Simulation summary

With PET-MAD-S 1.6 (machine-learned potential), we obtain for BaSrAsBr [R3m, #160] a V/N of 35.9 Å3/atom.